Computed values

| Compound | System | Method | Remark | Initial-state Zn 1s binding-energy shift (relative to its element's mean in the defect-free film) [eV] | Initial-state Zn 1s binding-energy shift (relative to the same atom without the defect) [eV] |
|---|---|---|---|---|---|
| a-InGaZnO₄ obtained at a quenching rate of 270 K ps⁻¹ | Zn atom (bonded to 4 O; 3.99 Å from the defect) at interstitial H (charge +1; as a hydroxyl; nearest metals Zn at 2.6 Å, In at 2.6 Å, In at 2.7 Å, Ga at 3.4 Å and Ga at 3.4 Å) | r²SCAN | not checked against measurements; a learned potential made the glass; without the cell's charged background, about 0.2 eV higher per unit of positive charge; with the core hole its sign may differ | -0.13 | 0.14 |